Computed values

compound, space group, case, functional, result
vanadium chloride VCl2, Fd-3m, -, r2SCAN+rVV10, maximum local moment m_max 2.42 μ_B; saturation magnetic polarisation Js 0.00 T; FM stabilisation energy against the most favourable competing order -59 meV per magnetic atom
LiNiFe4O8, C2/m, "double counting: following, kelvin: 600", "PBEsol+DMFT at 600 K, paramagnetic", "DMFT band gap in the paramagnetic phase 0.0 eV; max. long-lived local moment mz (DMFT, PM phase) 4.6 μ_B; largest equal-time local moment along one axis in DMFT 4.65 μ_B"